Calculated properties

Crystal	Space group	System	Functional	Result	measured
PdPtTe2Se2	P3m1	S substituting for Se (next to 3 Pt), 25% S	GGA-PBEsol	DOS within ~0.4 eV of EF 0.375 states/eV per atom	-
Al₃P₂As	No. 156	(112̄0)-oriented surface, slab thickness = 3.9 Å	r²SCAN	valence band maximum below the vacuum level 6.16 eV	-
Rb₂Mg₂Br₃I₃	No. 187	-	BLYP+D3	enthalpy of formation -2.01 eV per atom	-
CeMn₂Ge₂	No. 139	-	GGA-PBEsol	lattice parameter a 3.936 Å; c lattice constant 10.67 Å; ρ 7.941 g/cm3; nearest-neighbor distance averaged over all atoms 2.532 Å; shortest nearest-neighbor distance 2.398 Å	a = 4.135, c = 10.928 Å (ThCr2Si2 type, powder, X-ray diffraction)